First-principles data

compound & space group & system & theory & remark & result \\
\hline
short-circuited RuAl/BaTiO₃/RuAl (001) heterostructure with Ru-terminated RuAl and with BaTiO₃ in the tetragonal P4mm phase & - & 17 cation planes thick, ending in TiO2, CsCl-type RuAl strained to fit the film, abrupt single-domain model, at the interface that the polarization points toward & r2SCAN+rVV10 & not checked against measurements; the electrode is strained by up to 5.9% & areal density of O(film)–Ru(electrode) contacts 12.7 per nm²; min. contact length (film O to electrode Ru) 2.05 Å; avg. contact length, film O to electrode Ru 2.05 Å; areal density of Ti(film)–Ru(electrode) contacts 25.4 per nm²; min. contact length (film Ti to electrode Ru) 2.77 Å; avg. contact length, film Ti to electrode Ru 2.77 Å \\
non-crystalline SiO₂ carrying 4.1 OH per nm² of surface & - & N atom (in a molecule with no bond to the surface; bonded to 2 C and Si) of intact adsorbed SiH2(NEt2)2, coverage 0.69 per nm² & HSE06 ΔSCF on r2SCAN+rVV10 geometries & its lab check passed, but had no case like this; one small patch, and a learned potential made the glass; the surface is metastable, as it has a lower form & N 1s core-electron binding energy (CEBE) from the adsorbate-free substrate's vacuum level on a scale anchored to one measured line 403.52 eV \\
RuF₃* → RuF₂* + F* on Ru(0001) & - & - & RPBE//rev-vdW-DF2 & this method puts whole depositions too far uphill & reaction energy for separately adsorbed reactants and products -0.04 eV \\
clean Cu(111) surface after uptake of 18.2 N atoms/nm² & - & 0.66 nm² cell & RPBE//r2SCAN+rVV10 & a rebuilt layer, which a real surface needn't reach; r2SCAN+rVV10 missed its lab check on level shifts & vacuum level relative to the Fermi level 4.55 eV; change in surface work function compared with the surface before modification -0.11 eV \\
Pt(CH₃)₂(CO) adspecies on the Si-terminated (011) surface of PtSi (cell axes b < a < c) & - & - & rev-vdW-DF2 & some starts fell apart, so it may be short-lived & Bader net charge Q_ads -0.32 e; ΔΦ upon adsorption (1 adsorbate per 1.58 nm²) -0.26 eV; largest harmonic frequency of the adsorbed species 3073 cm^-1 \\
two-atom system of uncharged Br and Sn in free space & - & lowest electronic state found, spin-unrestricted & scalar-relativistic r2SCAN & - & spin-squared expectation value ⟨S²⟩ at 2.2 Å 0.76 \\
F dopant at the O site of amorphous Ga-Zn-O with cation ratio Ga:Zn = 2:1 & - & at an O site originally bonded to Ga at 1.83 Å, Ga at 1.94 Å, Zn at 2.09 Å & r2SCAN & a learned potential made the glass; not checked against measurements; one site in one model & Ec − ε(1+/1-) -0.73 eV \\
non-crystalline Al₂O₃ with 7.2 surface OH groups per square nanometer & - & reaction O-H* + SiMe(NMe2)3 → O-SiMe(NMe2)2* + HNMe2 (SiMe(NMe2)3 = tris(dimethylamino)(methyl)silane), 1.11 nm² cell & r2SCAN+rVV10 & one patch of a glass that a learned potential made; the slab has a lower form & net Bader charge of the reacting Si atom at the TS 3.08 e; net Bader charge of the reacting N atom at the TS -1.41 e \\
gaseous Ir(C4H6)⁺ & - & singlet, cation of: (butadiene)iridium & ωB97X-D3(BJ) & - & distance from the Ir centre to the nearest ligand C atom 2.060 Å; longest Ir–C distance from the central atom to a ligand 2.074 Å \\
SrVO₃/t-KNbO₃ (P4mm)/SrVO₃ (001) junction with SrO-terminated electrodes at zero bias (short circuit) & - & 17 cation planes thick, ending in NbO2, cubic perovskite SrVO3 strained to fit the film, abrupt single-domain model & r2SCAN+rVV10 & not checked against measurements; carriers spilled into the film in r2SCAN+rVV10, so barriers and fields reflect a pinned band edge, not the interface & normalized out-of-plane polarization P/P_bulk in the middle of the film 69 % \\
gaseous RuOF2⁻ & - & doublet, anion of: difluorooxoruthenium & r2SCAN-D4//ωB97X-D3(BJ) & - & E_elec(S = 3/2) − E_elec(S = 1/2) 0.06 eV \\
Ca₅Pd₆Ge₆ & Im3̄m, no. 229 & r2SCAN structure & PBEsol + Boltzmann transport with a constant mean free path & not checked against measurements & transverse orbital magnetoresistance Δρ/ρ at Bλ = 100 T nm (averaged over three axes) 2.7 %; transverse orbital magnetoresistance Δρ/ρ at Bλ = 1000 T nm (averaged over three axes) 60 %; orbital LMR at B × MFP = 100 T nm (mean of three axes) 1.5 %; orbital LMR at B × MFP = 1000 T nm (mean of three axes) 16 % \\
gas-phase reaction Ru(chd)(CO)3 → Ru(chd)(CO)2 + CO & - & chd: 1,3-cyclohexadiene & r2SCAN-D4//PBE0-D3(BJ) & this method missed its lab check & BDE_298 182.0 kJ mol⁻¹ \\
S substituting for Si at the (011) twin boundary in C54 TiSi2 & - & 0.88 solute atoms per nm², with a the shortest axis and c the longest & r2SCAN & not checked against measurements; the solute's site lies off the boundary plane & lowest segregation energy relative to the same kind of site in bulk TiSi₂ (negative if bound) 0.05 eV \\
beta-trisilicon tetranitride & P6₃/m, no. 176 & As_N-v_N pair, in the lowest form on its migration path & PBEsol & not checked against measurements & P_min (q = +1, EF at VBM), lowest principal value of the elastic dipole tensor Pij (P > 0 for expansion) 2.0 eV; median eigenvalue of Pij for q = +1 and EF = Ev (positive = lattice expansion) 17.3 eV; P1 in the +1 charge state for EF = Ev (elastic dipole principal values ordered P1 ≥ P2 ≥ P3, positive for dilatation of the crystal) 28.1 eV \\
rutile TiO2 with 2 Al for Ti and 1 O vacancy in 8 formula units & - & lowest arrangement found, (101) film at +2% biaxial strain, space group P1, the ideal rutile cell's axes, single domain at 0 K and fixed strain & LDA & the same calculation in r2SCAN+rVV10 missed its lab check; r2SCAN+rVV10 missed a lab check of how strain shifts anatase's soft mode; undoped rutile TiO2 comes out much too soft & induced out-of-plane polarisation at a field of 1 MV/cm, in the softer sense 5.45 μC/cm²; energy stored per unit volume at a through-thickness field of 1 MV/cm of the softer polarity 2.71 J/cm³ \\
heavily gallium-doped Si₃Ge (P-4m2) with 4.17% silicon-site substitution (1.5×10²¹ cm⁻³) & - & ordered alloy, periodic array of neutral dopants, site beside 2 Si and 2 Ge, at the undoped r2SCAN lattice, site symmetry mm2, no spin-orbit coupling & r2SCAN & not checked against measurements; another form is close in energy, and other methods may prefer it & root-mean-square matrix element for hole scattering by dopants, multiplied by the cell volume, at wavevector transfer 0.81 Å⁻¹ and 0.34 eV from the band edge 100 eV Å³ \\
CH₄ adspecies on the Si-terminated (011) surface of IrSi (cell axes b < a < c) & - & - & optB88-vdW//rev-vdW-DF2 & the same calculation in rev-vdW-DF2 missed its lab check on binding energies & ΔG of adsorption at 200 °C and a pressure of 10 Pa, harmonic adsorbate model 0.61 eV; ΔG of adsorption at 300 °C and a pressure of 10 Pa, harmonic adsorbate model 0.76 eV; ΔG of adsorption at 400 °C and a pressure of 10 Pa, harmonic adsorbate model 0.91 eV \\
gas-phase ligand-exchange reaction NiCl₂ + AlH₃ → NiHCl + AlH₂Cl & - & - & collision-limit rate theory on ωB97M-V//ωB97X-D3(BJ) & not checked against measurements; no saddle was found, and the real rate may be far lower; the pair may be trapped as a complex & upper bound on log10 k_HPL at 100 °C (k in cm³/molecule/s) -9.3; upper bound on log10 k_HPL at 200 °C (k in cm³/molecule/s) -9.3; upper bound on log10 k_HPL at 300 °C (k in cm³/molecule/s) -9.3; upper bound on log10 k_HPL at 400 °C (k in cm³/molecule/s) -9.2 \\
InGaZnO₄ in a low-density amorphous state at 5.24 g/cm³ & - & 22 O atoms (those within 4 Å of the defect) at an O vacancy holding one H (charge -1; as H on metal; the missing O was bonded to 2 In and 1 Zn; nearest metals In at 1.6 Å, In at 1.8 Å, Zn at 2.2 Å, Zn at 2.6 Å and In at 3.4 Å) & r2SCAN & not checked against measurements; a learned potential made the glass; metals trap two of the electrons, and in HSE06 such forms are almost never as stable as charge +1; without the cell's charged background, about 0.2 eV higher per unit of positive charge & mean initial-state chemical shift in O 1s binding energy with respect to the same sites in the defect-free host 0.03 eV \\
gas-phase reaction Al(CH3CH(CH3)O)(CH3)2 + Si(NH2)(OSiH3)3 → Al(NHSi(OSiH3)3)(CH3)2 + CH3CH(CH3)OH & - & second reactant: a molecular model of an amino group on oxide; surface modeled: silicon oxynitride & ωB97X-D3(BJ) & - & distance between the newly bonded H and O atoms in the second product 0.96 Å; Mayer bond order of the second product's new hydrogen–oxygen bond 0.98 \\
the gas-phase reaction InH3 + H2S → InH2(SH) + H2 & - & - & r2SCAN-D4//PBE0-D3(BJ) & not checked against measurements & 298 K reaction enthalpy -90.1 kJ mol⁻¹ \\
rutile GeO2 & P42/mnm & vacancy of O, charge +1, spin 1/2, about C2v symmetry, nucleus: Ge with 5 O at 1.82 to 1.90 Å, with the most spin, mean of 2 alike & HSE06 & this charge is never the stable one & e²qQ/h of ⁷³Ge 18.2 MHz; η_EFG 0.53; atomic spin population (Voronoi partitioning) 0.220 electrons; net s-electron spin within the atom's projector augmented-wave sphere 0.052 electrons; spin-up minus spin-down p occupation in the atom's PAW sphere 0.048 electrons; d-projected spin magnetization within the atom's PAW sphere 0.013 electrons \\
CoSi₂(111) (bare, Si-Co-Si termination) & - & surface Co atom (bonded to 6 Si, and to N of the adsorbate; 0.5 Å below the adsorbate-free surface's top heavy atom; one of 2 alike) beside reacted NF3 (split into N (on Co and Si) and 3 × F (on Si)), coverage 0.91 per nm² & RPBE ΔSCF on r2SCAN+rVV10 geometries & its lab check passed, but had no case like this; its calibration, in a metal, may not carry over; other products may be lower & Co 2p3/2 binding energy (referenced to the Fermi level, calibrated to one measured line) 778.23 eV \\
gas-phase ion-pair formation e⁻ + MeCpH → C5H5⁺ (SMILES [C]1=CC=CC1) + CH3⁻ + e⁻ & - & parent molecule: 1-methylcyclopentadiene & r2SCAN-D4//ωB97X-D3(BJ) & not checked against measurements; a ground state's spin is unsure & minimum energy thermochemically required for the reaction at 0 K 12.79 eV \\
gaseous SrI2⁻ & - & doublet, anion of: strontium diiodide & ωB97X-D3(BJ) & - & energy of zero-point vibrations 0.022 eV \\
MoCo2B4 & Immm & r2SCAN structure, axes a < b < c & r2SCAN with spin–orbit coupling + Boltzmann transport with a constant mean free path & not checked against measurements & transverse orbital magnetoresistance Δρ/ρ at Bλ = 100 T nm (averaged over three axes) 0.74 %; transverse orbital magnetoresistance Δρ/ρ at Bλ = 1000 T nm (averaged over three axes) 25 %; orbital LMR at B × MFP = 100 T nm (mean of three axes) 0.31 %; orbital LMR at B × MFP = 1000 T nm (mean of three axes) 11 % \\
the reaction CoCp2* + O* → Co(cyclo[CCHCHCHCH])(Cp)* + OH* on Co(0001) & - & - & harmonic transition-state theory on r2SCAN+rVV10//rev-vdW-DF2 & the same calculation in rev-vdW-DF2 missed its lab check on barriers & log10 k_fwd (s⁻¹ per site, unit coverages) at 200 °C 8.2; log10 k_fwd (s⁻¹ per site, unit coverages) at 300 °C 8.9; log10 k_fwd (s⁻¹ per site, unit coverages) at 400 °C 9.4 \\
4H-SiC & P63mc & As on Si's site next to a vacancy of Si, 4H polytype, charge -2, spin 1/2, on the quasi-cubic site of Si and the quasi-cubic site of Si, about C1 symmetry, nucleus: C with 3 Si at 1.83 to 1.84 Å, with the most spin & HSE06 & - & A_iso(¹³C) 115 MHz; ¹³C anisotropic hyperfine parameter b (A∥ = a + 2b) 58.9 MHz; atomic spin population (Voronoi partitioning) 0.677 electrons; net s-electron spin within the atom's projector augmented-wave sphere 0.027 electrons; spin-up minus spin-down p occupation in the atom's PAW sphere 0.335 electrons \\
amorphous In-Ga oxide (In:Ga = 1:1) & - & Ga atom (bonded to 4 O; 3.75 Å from the defect) at interstitial H (charge -1; as a hydroxyl; nearest metals In at 2.4 Å, Ga at 2.5 Å, In at 2.5 Å, In at 2.7 Å and Ga at 3.0 Å) & r2SCAN & not checked against measurements; a learned potential made the glass; metals trap two of the electrons, and in HSE06 such forms are almost never as stable as charge +1; includes a lasting rearrangement of the glass; without the cell's charged background, about 0.2 eV higher per unit of positive charge; with the core hole its sign may differ & initial-state chemical shift of the Ga 1s binding energy from its mean in the defect-free film -0.36 eV; Ga 1s binding energy shift in the initial-state approximation, relative to the same atom without the defect -0.30 eV \\
hydroxylated (1̄11) surface of monoclinic ZrO₂, with 4.5 bridging OH groups per nm² & - & reaction C4H12NOSi* + H2O → C4H13NOSi + OH* at a full inhibitor layer of bis(dimethylamino)dimethylsilane (bound by SiMe2(NMe2)2 + H* → SiC4H12N* + C2H7N; 2.3 per nm²), 1.33 nm² cell & rev-vdW-DF2//r2SCAN+rVV10 & r2SCAN+rVV10 missed its lab check on layers' densities and losses & reaction energy before product desorption, relative to the separated reactants -0.25 eV; energy of the separated products relative to the separated reactants 1.00 eV; reaction energy for desorption of the gaseous product 1.25 eV \\
gas-phase dissociation Mg(OH)(OMe) → Mg(OMe) + OH & - & - & B2GP-PLYP-D3(BJ)//ωB97X-D3(BJ) & not checked against measurements & bond cleavage energy at 0 K 4.60 eV \\